r²SCAN run on Ag1 Y3 Zn8 [R3m, #160] finished: unscreened intraband plasma energy = 3.33 eV, smallest principal value of unscreened ħω_p = 2.97 eV, lowest plasmon energy ħω_pl = 12.19 eV, −ε_1/ε_2 at 633 nm = 0.49, total solar absorptance of an opaque surface = 34 %, daylight transmittance of a 10 nm film = 26 %
r²SCAN run on B1 Pd3 Sr1 [Pm-3m, #221] finished: unscreened intraband plasma energy = 3.85 eV, lowest plasmon energy ħω_pl = 12.75 eV, total solar absorptance of an opaque surface = 47 %, daylight transmittance of a 10 nm film = 25 %, interband ε_2 averaged over 800–2500 nm = 20
r²SCAN run on Pd9BiSb2 [P4/mmm] finished: unscreened intraband plasma energy = 4.32 eV, smallest principal value of unscreened ħω_p = 4.10 eV, lowest plasmon energy ħω_pl = 13.99 eV, −ε_1/ε_2 at 633 nm = 0.24, total solar absorptance of an opaque surface = 39 %, daylight transmittance of a 10 nm film = 17 %
r²SCAN run on CaRh2Al9 [P6/mmm] finished: unscreened intraband plasma energy = 3.65 eV, smallest principal value of unscreened ħω_p = 3.36 eV, lowest plasmon energy ħω_pl = 15.80 eV, total solar absorptance of an opaque surface = 44 %, daylight transmittance of a 10 nm film = 12 %, width of the hyperbolic frequency range = 0.00 eV
r²SCAN run on Al7 Pd4 Sr3 [C2/m, #12] finished: unscreened intraband plasma energy = 3.63 eV, smallest principal value of unscreened ħω_p = 2.85 eV, lowest plasmon energy ħω_pl = 12.51 eV, −ε_1/ε_2 at 633 nm = 0.50, total solar absorptance of an opaque surface = 37 %, daylight transmittance of a 10 nm film = 38 %
r²SCAN run on Mg23 Y6 [Fm-3m, #225] finished: unscreened intraband plasma energy = 2.21 eV, lowest plasmon energy ħω_pl = 11.19 eV, −ε_1/ε_2 at 633 nm = 0.43, total solar absorptance of an opaque surface = 29 %, daylight transmittance of a 10 nm film = 22 %, interband ε_2 averaged over 800–2500 nm = 62
r2SCAN+rVV10 run on As1 Se1 Sn3 Te1 [P21/m, #11] finished: unscreened intraband plasma energy = 3.09 eV, smallest principal value of unscreened ħω_p = 2.20 eV, lowest plasmon energy ħω_pl = 15.39 eV, total solar absorptance of an opaque surface = 44 %, daylight transmittance of a 10 nm film = 11 %, width of the hyperbolic frequency range = 0.00 eV
r²SCAN run on Cu1 In3 Ir2 Mg3 [P-62m, #189] finished: unscreened intraband plasma energy = 4.90 eV, smallest principal value of unscreened ħω_p = 4.44 eV, lowest plasmon energy ħω_pl = 13.85 eV, −ε_1/ε_2 at 633 nm = 0.87, total solar absorptance of an opaque surface = 32 %, daylight transmittance of a 10 nm film = 31 %
r²SCAN run on Ba3 Ga8 Pd3 [Immm, #71] finished: unscreened intraband plasma energy = 3.26 eV, smallest principal value of unscreened ħω_p = 2.87 eV, lowest plasmon energy ħω_pl = 11.46 eV, −ε_1/ε_2 at 633 nm = 0.03, total solar absorptance of an opaque surface = 44 %, daylight transmittance of a 10 nm film = 23 %
r²SCAN run on Ga6 N1 Nb10 [P-31m, #162] finished: unscreened intraband plasma energy = 2.87 eV, smallest principal value of unscreened ħω_p = 1.91 eV, lowest plasmon energy ħω_pl = 19.35 eV, total solar absorptance of an opaque surface = 43 %, daylight transmittance of a 10 nm film = 19 %, width of the hyperbolic frequency range = 0.00 eV
r²SCAN run on Rh2PdSn [I4/mmm] finished: unscreened intraband plasma energy = 4.97 eV, smallest principal value of unscreened ħω_p = 4.47 eV, lowest plasmon energy ħω_pl = 20.59 eV, −ε_1/ε_2 at 633 nm = 0.37, total solar absorptance of an opaque surface = 36 %, daylight transmittance of a 10 nm film = 23 %
r²SCAN run on Hg2 Na1 [P6/mmm, #191] finished: unscreened intraband plasma energy = 6.48 eV, smallest principal value of unscreened ħω_p = 5.89 eV, lowest plasmon energy ħω_pl = 2.49 eV, width of the transparent region above the plasmon frequency = 0.32 eV, −ε_1/ε_2 at 633 nm = 0.24, total solar absorptance of an opaque surface = 32 %